Calculated properties

Formula  System  Method  Remark  Result
a free-standing (-111) film of 6 cation layers cut from monoclinic (P21/c) HfO2  with 2 H2O taken up on each face, doped with 2 Y for Hf and 1 O vacancy per 44 Å² cell, dopants in the second cation layer  r2SCAN+rVV10  not checked against measurements  average effective coordination number of Y 6.85; mean Y bond distance 2.301 Å; mean net atomic charge of Y from Bader analysis 2.24 e; distance between the two closest Y atoms 3.65 Å; d$_{min}$(Y–V_O) 3.43 Å; average bond vector change in regions remote from the dopants 0.05 Å
Si vacancy near the Si$_{2}$N$_{2}$O/Si(001) interface  5.0 Å into the Si from interface 2, Si coordination 4  HSE06  one site in one model; a nearby site is lower; a lower state of another sort isn't counted; the carrier is trapped on other atoms nearby; this method missed its lab check  U_eff = E(q+1) + E(q−1) − 2E(q) at q = -1 0.46 eV
zinc blende aluminium arsenide  complex formed by a H interstitial defect and a C-on-As substitution, charge -2, C2v symmetry, local vibrational mode: the 3rd highest of 14, a bend or wag of H across its bonds to Al and Al  r2SCAN  -  harmonic vibrational frequency 802 1/cm; harmonic vibrational frequency (64-site supercell, single k-point) 818 1/cm; harmonic frequency with the defect's H replaced by D 565 1/cm; harmonic vibrational wavenumber after ¹²C → ¹³C isotopic substitution of the defect's C 801 1/cm
InGaZnO$_{4}$ in the amorphous state  O atom (bonded to 3 In and 1 Zn; 3.20 Å from the defect) at an O vacancy with one H 4.2 Å away (charge -1; as H on metal; the missing O was bonded to 2 In, 1 Ga and 1 Zn; the metals nearest to the vacant site are In at 1.6 Å, In at 2.0 Å, Zn at 2.2 Å, Ga at 3.3 Å and Ga at 3.4 Å)  r2SCAN  such values missed their lab check; a learned potential made the glass; metals trap two of the electrons, and in HSE06 such forms are almost never as stable as charge +1  oxygen-17 quadrupolar coupling C_Q 1.41 MHz; asymmetry parameter η of the electric field gradient tensor 0.42